First-principles data

With optB88-vdW//rev-vdW-DF2, we obtain for CHCHO* → HCO* + CH* on Ir(100) (remark: the same calculation in rev-vdW-DF2 missed its lab check) an intrinsic activation energy of the surface step, from the adsorbed reactant of 1.01 eV. Calculations on the reaction cyclo[C(O)CHCHCHCHCH]* → cyclo[CCHCHCHCHCH]* + O* on Rh(100) with r²SCAN+rVV10//rev-vdW-DF2 (remark: the same calculation in rev-vdW-DF2 missed its lab check) yield an intrinsic activation energy of the surface step, from the adsorbed reactant of 1.74 eV. Calculations on the reaction CNH* → NH* + C* on Al-terminated NiAl(100) with rev-vdW-DF2 (remark: this method missed its lab check) yield an intrinsic activation energy of the surface step, from the adsorbed reactant of 1.05 eV.